First-principles data

Q: What does rev-vdW-DF2//r²SCAN+rVV10 give for adsorption structure of WF6 on bare, non-hydroxylated m-HfO2(-111) (coverage 0.76 per nm², reacted: split into WF5 (on Hf and O) and F (on Hf), 1 W-F bond opened) (remark: not checked against measurements; other products may be lower)?
A: The reactive adsorption energy relative to the gas-phase molecule (negative = exothermic) is -2.38 eV.

Q: What does r²SCAN-D4//ωB97X-D3(BJ) give for the gas-phase dissociative electron attachment e⁻ + SiMe(OMe)2 → SiMe(OMe) + OCH3⁻ (remark: not checked against measurements)?
A: The 0 K thermochemical limit for the reaction is 2.00 eV.

Q: What does HSE06-D3(BJ)//r²SCAN+rVV10 with a ωB97M-V cluster correction give for the etch step (*Si)2(*SiF)Si• + CCl4(g) → (*Si)2(*SiF)SiCl + CCl3(g) (the dangling bond taking Cl from CCl4) on silicon (100)-(2×1) with a single fluorine on each dimer atom (surface unit cell of 1.18 nm²) (remark: r2SCAN+rVV10 missed its lab check on barriers; no saddle was found; semilocal DFT tends to lower or remove radicals' barriers; the barrier from the intact adsorbed state is unknown)?
A: The overall energy barrier, desorption included (largest energy rise from any state to any later state) is 0.24 eV.

Task: estimate the RPBE ΔSCF on r²SCAN+rVV10 geometries result for a surface Ru atom (bonded to 9 Ru, and to Ni of the adsorbate; level with the adsorbate-free surface's top heavy atom) beside the adsorbed product of the step Ni(CO)4 → Ni(CO)3* + CO* on clean (0001) surface of ruthenium (0.99 nm⁻² coverage) (remark: its lab check passed, but had no case like this; the product may have lower forms).
Answer: Ru 3d5/2 binding energy (referenced to the Fermi level, calibrated to one measured line) 279.77 eV and Ru 3d5/2 chemical shift referenced to the substrate's own Ru 3d5/2 line -0.23 eV

Task: estimate the r²SCAN-D4//ωB97X-D3(BJ) result for gaseous TaHCl3 (name: trichlorohydridotantalum) (remark: not checked against measurements).
Answer: IP_vert 7.64 eV, adiabatic IE 7.27 eV, vertical electron affinity (VEA) 1.34 eV, adiabatic electron affinity (EA_a) 1.57 eV and VDE of the anion 1.99 eV

Q: What does r²SCAN+rVV10 give for a slab model of the orthorhombic Pca21 Hf0.5Zr0.5O2 (110) surface (free-standing, 6 cation layers) (polar axis along c, alternating Hf and Zr planes, clean surfaces) (remark: not checked against measurements)?
A: The effective CN in cation plane 1, numbered from the surface inward and averaged over both faces is 5.3, the effective CN in cation plane 2, numbered from the surface inward and averaged over both faces is 6.6 and the effective CN in cation plane 3, numbered from the surface inward and averaged over both faces is 6.85.

Q: What does harmonic transition-state theory on optB88-vdW//rev-vdW-DF2 give for the carbon-depositing step CHC* → CH* + C* on silicon-terminated TaSi2(10-12) (remark: the same calculation in rev-vdW-DF2 missed its lab check on barriers)?
A: The 200 °C forward rate constant, log10(k/s⁻¹) is 1.8, the 300 °C forward rate constant, log10(k/s⁻¹) is 3.8 and the 400 °C forward rate constant, log10(k/s⁻¹) is 5.2.

Task: estimate the r2SCAN meta-GGA result for substitutional Mn on the Zr site in tetragonal ZrO2 (space group P42/nmc, No. 137).
Answer: no. of unpaired electrons for defect charge +3 0.0, no. of unpaired electrons for defect charge +2 1, no. of unpaired electrons for defect charge +1 2, no. of unpaired electrons for defect charge 0 3, no. of unpaired electrons for defect charge -1 4 and no. of unpaired electrons for defect charge -2 5

Task: estimate the r²SCAN+rVV10 on rescaled rev-vdW-DF2 geometries result for substitutional Pt at the Ni site 4.3 Å below the Al-terminated NiAl(100) surface (remark: the same calculation in rev-vdW-DF2 missed its lab check on pure metals; the clean slab may be magnetic).
Answer: E_sub (Pt from Pt(s), Ni to FM Ni(s)) -0.57 eV

Task: estimate the r2SCAN meta-GGA result for Mg on Ga's site next to Sc on Ga's site in wurtzite GaN (space group P63mc) (charge -1, Cs symmetry, local vibrational mode: the 3rd highest of 3, in a phonon gap) (remark: its lab check passed, but had no case like this).
Answer: Δω_harm (²⁴Mg → ²⁶Mg at the defect Mg) -5.0 cm^-1

Q: What does r2SCAN meta-GGA give for an O atom (bonded to 1 Ga and 2 Zn; 2.70 Å from the defect) at interstitial H (charge -1; as H on metal; nearest metals Zn at 1.6 Å, Zn at 1.7 Å, Zn at 2.4 Å, Zn at 2.8 Å and Ga at 3.5 Å) in amorphous Ga-Zn oxide (Ga:Zn = 2:1) (remark: such values missed their lab check; a learned potential made the glass; usually not the lowest form at this charge; includes a lasting rearrangement of the glass; the sign means little, as η is near 1)?
A: The ¹⁷O quadrupole coupling C_Q (eQV_zz/h) is -3.49 MHz and the quadrupolar asymmetry parameter η_Q is 0.94.

Task: estimate the PBEsol + Landauer transport result for Mg at the Σ5 (210)[001] symmetric tilt grain boundary in fcc Rh (on Rh sites, solute coverage 1.24 atoms/nm²) (remark: the same calculation in r2SCAN missed its lab check on pure metals' clean boundaries; may not be converged).
Answer: change in specific resistance relative to the clean grain boundary 0.061 fΩ m², ASR (area-specific resistance) 0.379 fΩ m², R̄ 47.0 % and conductance per area from the Landauer formula 1.240 ×10¹⁵ S/m²

Task: estimate the transition-state theory on rev-vdW-DF2 on r²SCAN+rVV10 geometries result for one Ne atom on free-standing monolayer h-BN with a divacancy (remark: not checked against measurements; bonds of the sheet break open; rough, by a factor of ten or more; no tunnelling).
Answer: log10 of the through-sheet barrier-crossing rate (s⁻¹ per pore, from the gas phase at 1 bar, 25 °C) -49.3 and log10 of the through-sheet barrier-crossing rate (s⁻¹ per pore, from the gas phase at 1 bar, 400 °C) -18.3

Q: What does scalar-relativistic r²SCAN give for the isolated neutral Ne–S diatomic system (lowest state found, impact parameter b = 0, vs. E_cm) (remark: not checked against measurements)?
A: The closest-approach distance at 1 eV is 2.045 Å, the closest-approach distance at 3 eV is 1.684 Å, the closest-approach distance at 10 eV is 1.273 Å, the closest-approach distance at 30 eV is 1.016 Å, the closest-approach distance at 100 eV is 0.774 Å and the closest-approach distance at 300 eV is 0.577 Å.

Task: estimate the r2SCAN meta-GGA result for substitutional O (O_Ru) in the off-centre configuration in cubic AlRu (space group Pm-3m, No. 221) (remark: not checked against measurements).
Answer: ΔE_f relative to the most stable O site (Ru-rich limit set by E_f = 0 for a native defect) 1.35 eV, ΔE_f relative to the most stable O site (Al-rich limit set by E_f = 0 for a native defect) 0.40 eV and ΔE_f relative to the most stable O site (midpoint chemical potentials) 0.88 eV

Q: What does PBEsol on rescaled r²SCAN geometries give for the substitutional Ru-Cl pair (both on Cu sites) in cubic Cu (space group Fm-3m, No. 225) (108-atom host supercell) (remark: the same calculation in r2SCAN missed its lab check on indium's pairs in Cu and Ag; the interaction reaches far, so further shells and periodic images may matter)?
A: The binding energy (most stable structure identified, positive for attraction and negative for repulsion) is 0.076 eV.

Q: What does LAK on r²SCAN geometries give for an O atom (bonded to 3 In and 1 Ga; 2.94 Å from the defect) at an O vacancy (charge 0; the missing O was bonded to 2 In and 1 Ga; nearest metals Ga at 1.6 Å, In at 1.9 Å, In at 2.6 Å, In at 3.5 Å and In at 3.7 Å) in amorphous oxide with a metal composition of In:Ga:Zn = 3:1:1 (remark: such values missed their lab check; a learned potential made the glass; it may ionize in a larger cell)?
A: The ¹⁷O quadrupole coupling C_Q (eQV_zz/h) is 3.70 MHz.

Task: estimate the HSE06 hybrid DFT result for Si on C's site near the interface of SiO2 on the polar faces of 4H-SiC (0.4 Å into the 4H-SiC from interface 2, the C face, (000-1), of 4H-SiC against SiO2, at a site bonded to 4 Si) (remark: one site in one model; this method missed its lab check).
Answer: isotropic HFCC (29Si) of the atom with the largest spin population, charge state -1 -1078.0 MHz

Q: What does PBEsol ΔSCF on r²SCAN+rVV10 geometries give for a B atom (bonded to 3 F, and to O of the surface) of intact adsorbed BF3 on a-Al2O3 (7.2 F/nm²) (0.90 nm⁻² coverage) (remark: not checked against measurements; one small patch, and a learned potential made the glass; the surface is metastable, as it has a lower form; a bond of the surface opens)?
A: The B 1s BE shift from B with 3 bonded F neighbors in BF3 vapor is -1.73 eV.

Task: estimate the r2SCAN meta-GGA result for As solute atom at an Se lattice site, coherent TB on (111), in cubic ZnSe (space group F-43m, No. 216) (rotation twin, q = -1).
Answer: arsenic Bader net charge at the nearest site to the fault plane -0.81 e, d_NN(As), site closest to fault plane 2.357 Å, arsenic Bader net charge away from the fault (bulk-like site) -0.81 e and shortest bond length of As in the bulk-like region away from the fault 2.356 Å

Task: estimate the DFT (PBEsol) result for C (space group Fd-3m).
Answer: a 3.555 Å
In experiments on it, a = 3.567 Å (diamond, 298 K, natural specimen, X-ray diffraction).

Q: What does DFT (PBEsol) give for the band of the Si-O stretch of OH bonded to Si (mixed with the motion of the slab's own bonds; 3 modes per cell) on a-SiO2 terminated by OH at an areal density of 4.1 nm⁻² (1.5 nm² supercell) (remark: not checked against measurements; one small patch, and a learned potential made the glass)?
A: The infrared intensity I_⊥ (per cell, field perpendicular to the surface plane) is 64 km/mol.

Task: estimate the r2SCAN meta-GGA result for an O atom (bonded to 4 Zn at 1.94 to 2.06 Å) in amorphous Ga-Zn oxide (Ga:Zn = 1:5) (defect-free, quenched sample 1) (remark: such values missed their lab check; a learned potential made the glass).
Answer: ¹⁷O quadrupole coupling C_Q (eQV_zz/h) -2.76 MHz and quadrupolar asymmetry parameter η_Q 0.77

Q: What does HSE06 on r²SCAN geometries give for F-43m 3C-SiC with N impurities filling 6.25% of the C sites (N_N = 3.0×10²¹ cm⁻³) (regularly spaced neutral dopants, constrained to the pristine r2SCAN cell, no SO coupling) (remark: not checked against measurements)?
A: The E_F relative to the CB edge (undoped host, rigid bands, equal number of added electrons) is 0.983 eV and the rigid-band DOS at E_F of the host at the same n-type carrier concentration is 5.4e+21 per eV per cm³.